Simulation summary

TaTi4W5 (P4/mmm) by DFT (PBEsol) => elastic stiffness coefficient c33 280.8 GPa, elastic stiffness coefficient c44 49.22 GPa, Poisson's ratio (Voigt–Reuss–Hill average) 0.391, polycrystalline longitudinal sound velocity 4.537 km s⁻¹, transverse wave speed c_T in a polycrystalline solid 1.922 km s⁻¹, θ_D^el 258.2 K
Al3 Co2 (P-3m1, No. 164) by DFT (r2SCAN) => elastic stiffness coefficient c33 321.2 GPa, elastic stiffness coefficient c44 85.93 GPa, Poisson's ratio (Voigt–Reuss–Hill average) 0.255, polycrystalline longitudinal sound velocity 7.417 km s⁻¹, transverse wave speed c_T in a polycrystalline solid 4.253 km s⁻¹, θ_D^el 593.5 K
Ge4 Ni3 Pt2 (P3m1, No. 156) by DFT (r2SCAN) => elastic stiffness coefficient c33 254.4 GPa, elastic stiffness coefficient c44 51.99 GPa, Poisson's ratio (Voigt–Reuss–Hill average) 0.360, polycrystalline longitudinal sound velocity 4.619 km s⁻¹, transverse wave speed c_T in a polycrystalline solid 2.161 km s⁻¹, θ_D^el 295.7 K
Br1 Cd1 Cl2 Rb1 (P4/mmm, No. 123) by CAM-B3LYP => elastic stiffness coefficient c33 53.19 GPa, elastic stiffness coefficient c44 10.62 GPa, Poisson's ratio (Voigt–Reuss–Hill average) 0.313, polycrystalline longitudinal sound velocity 3.669 km s⁻¹, transverse wave speed c_T in a polycrystalline solid 1.913 km s⁻¹, θ_D^el 203.8 K
Cu1 Ga1 Hf1 (P-62m, No. 189) by hybrid DFT (HSE06) => elastic stiffness coefficient c33 203.5 GPa, elastic stiffness coefficient c44 102.5 GPa, Poisson's ratio (Voigt–Reuss–Hill average) 0.245, polycrystalline longitudinal sound velocity 4.804 km s⁻¹, transverse wave speed c_T in a polycrystalline solid 2.791 km s⁻¹, θ_D^el 365.5 K
Bi2 Cs2 K2 Zn1 (R-3m, No. 166) by DFT (r2SCAN) => elastic stiffness coefficient c33 29.38 GPa, elastic stiffness coefficient c44 3.69 GPa, Poisson's ratio (Voigt–Reuss–Hill average) 0.275, polycrystalline longitudinal sound velocity 2.159 km s⁻¹, transverse wave speed c_T in a polycrystalline solid 1.202 km s⁻¹, θ_D^el 108.7 K
O9 Pb1 Ta7 (P4/mmm, No. 123) by DFT (r2SCAN) => elastic stiffness coefficient c33 381.5 GPa, elastic stiffness coefficient c44 91.08 GPa, Poisson's ratio (Voigt–Reuss–Hill average) 0.268, polycrystalline longitudinal sound velocity 5.729 km s⁻¹, transverse wave speed c_T in a polycrystalline solid 3.226 km s⁻¹, θ_D^el 458.0 K
Hf2 Se6 Sn1 (P-31m, No. 162) by r2SCAN+D3(BJ) => elastic stiffness coefficient c33 31.62 GPa, elastic stiffness coefficient c44 8.50 GPa, Poisson's ratio (Voigt–Reuss–Hill average) 0.246
Mo1 Pt8 V1 (P4/m, No. 83) by DFT (PBEsol) => elastic stiffness coefficient c33 412.1 GPa, elastic stiffness coefficient c44 152.1 GPa, Poisson's ratio (Voigt–Reuss–Hill average) 0.320, polycrystalline longitudinal sound velocity 4.825 km s⁻¹, transverse wave speed c_T in a polycrystalline solid 2.480 km s⁻¹, θ_D^el 337.3 K
Mo1 Pd3 Si5 (P3m1, No. 156) by DFT (r2SCAN) => elastic stiffness coefficient c33 192.0 GPa, elastic stiffness coefficient c44 30.72 GPa, Poisson's ratio (Voigt–Reuss–Hill average) 0.414, polycrystalline longitudinal sound velocity 5.290 km s⁻¹, transverse wave speed c_T in a polycrystalline solid 2.028 km s⁻¹, θ_D^el 270.9 K
Cd1 Cl6 In1 K1 (P312, No. 149), at the lattice parameters of RbCdInCl6 by DFT (PBEsol) => elastic stiffness coefficient c33 11.81 GPa, elastic stiffness coefficient c44 4.27 GPa, Poisson's ratio (Voigt–Reuss–Hill average) 0.300, polycrystalline longitudinal sound velocity 2.659 km s⁻¹, transverse wave speed c_T in a polycrystalline solid 1.420 km s⁻¹, θ_D^el 150.4 K
Al3 Fe3 Si1 (R-3m, No. 166) by hybrid DFT (HSE06) => elastic stiffness coefficient c33 339.7 GPa, elastic stiffness coefficient c44 129.6 GPa, Poisson's ratio (Voigt–Reuss–Hill average) 0.220, polycrystalline longitudinal sound velocity 8.193 km s⁻¹, transverse wave speed c_T in a polycrystalline solid 4.906 km s⁻¹, θ_D^el 702.2 K
Na3 S1 Se3 V1 (R3m, No. 160) by hybrid DFT (HSE06) => elastic stiffness coefficient c33 12.11 GPa, elastic stiffness coefficient c44 6.47 GPa, Poisson's ratio (Voigt–Reuss–Hill average) 0.326, polycrystalline longitudinal sound velocity 2.640 km s⁻¹, transverse wave speed c_T in a polycrystalline solid 1.342 km s⁻¹, θ_D^el 127.7 K
Cl2 H1 K1 (R-3m, No. 166) by HISS => elastic stiffness coefficient c33 24.17 GPa, elastic stiffness coefficient c44 1.41 GPa, Poisson's ratio (Voigt–Reuss–Hill average) 0.406, polycrystalline longitudinal sound velocity 3.174 km s⁻¹, transverse wave speed c_T in a polycrystalline solid 1.262 km s⁻¹, θ_D^el 135.5 K
Ta3Ru3GeSi2 (P-62m) by DFT (PBEsol) => elastic stiffness coefficient c33 348.5 GPa, elastic stiffness coefficient c44 118.0 GPa, Poisson's ratio (Voigt–Reuss–Hill average) 0.312, polycrystalline longitudinal sound velocity 5.724 km s⁻¹, transverse wave speed c_T in a polycrystalline solid 2.991 km s⁻¹, θ_D^el 406.9 K
B1 Ba1 Pt3 (P4mm, No. 99) by DFT (PBEsol) => elastic stiffness coefficient c33 210.3 GPa, elastic stiffness coefficient c44 42.69 GPa, Poisson's ratio (Voigt–Reuss–Hill average) 0.360, polycrystalline longitudinal sound velocity 3.879 km s⁻¹, transverse wave speed c_T in a polycrystalline solid 1.816 km s⁻¹, θ_D^el 236.7 K